{"compound": "tetragonal Si₃Ge(110) [diamond structure (100)]/tetragonal Pb₂ZrTiO₆(100) [perovskite (110)] interface, lattice match 2", "method": "r2SCAN+rVV10 with HSE06 band edges", "valence band lineup (film measured from the substrate) [eV]": 2.74}
{"compound": "orthorhombic CdP₂(110)/rhombohedral BaSnF₆(112̄0) interface, lattice match 2", "method": "r2SCAN+rVV10 with HSE06 band edges", "valence band lineup (film measured from the substrate) [eV]": 6.00, "conduction band lineup (film measured from the substrate) [eV]": 0.361}
{"compound": "trigonal SiO₂(011̄1)/rhombohedral AlF₃(101̄4) interface", "method": "r2SCAN+rVV10 with HSE06 band edges", "valence band lineup (film measured from the substrate) [eV]": 3.12, "conduction band lineup (film measured from the substrate) [eV]": 0.241}
{"compound": "Cmc21 ZrGeTe4(010) on P-43m Cu3VSe4(110)", "method": "r2SCAN+rVV10 with HSE06 band edges", "valence band lineup (film measured from the substrate) [eV]": 0.452, "conduction band lineup (film measured from the substrate) [eV]": -0.607}
{"compound": "P63/mmc MoTe2(0001) on I-42d CuBSe2(110)", "method": "r2SCAN+rVV10 with HSE06 band edges", "valence band lineup (film measured from the substrate) [eV]": 0.482, "conduction band lineup (film measured from the substrate) [eV]": -0.654}
{"compound": "orthorhombic MgB₇(011)/hexagonal MoSe₂(0001) interface, lattice match 2", "method": "r2SCAN+rVV10 with HSE06 band edges", "valence band lineup (film measured from the substrate) [eV]": 0.0435, "conduction band lineup (film measured from the substrate) [eV]": 0.795}
{"compound": "tetragonal ZrGeO₄(001)/tetragonal SnO₂(100) interface", "method": "r2SCAN+rVV10 with HSE06 band edges", "valence band lineup (film measured from the substrate) [eV]": -0.166, "conduction band lineup (film measured from the substrate) [eV]": 2.80}
{"compound": "C2/c Ba2ZnO3(001) on P4mm BaTiO3(100)", "method": "r2SCAN+rVV10 with HSE06 band edges", "valence band lineup (film measured from the substrate) [eV]": -0.544, "conduction band lineup (film measured from the substrate) [eV]": 0.640}